DFT results

gas-phase abstraction pathway from BBr3 + SiCl3 to BBr2 + SiBrCl3
functional: CCSD(T)//ωB97X-D3(BJ)
reaction enthalpy at 298 K: 28.0 kJ/mol

amorphous Si3N4 with areal densities of 4.3 × 10¹⁴ NH2/cm² and 4.3 × 10¹⁴ NH/cm², F atom (bonded to B; one of 3 alike) of intact adsorbed BF3, coverage 0.86 per nm²
functional: r²SCAN ΔSCF on r²SCAN+rVV10 geometries
remark: not checked against measurements; one small patch, and a learned potential made the glass; the surface is metastable, as it has a lower form
core-level F 1s binding-energy shift (relative to F bonded to B in gaseous BF3): -4.71 eV
initial-state part of the F 1s shift (relative to F bonded to B in gaseous BF3): -2.94 eV
final-state (screening) part of the F 1s shift (relative to F bonded to B in gaseous BF3): -1.77 eV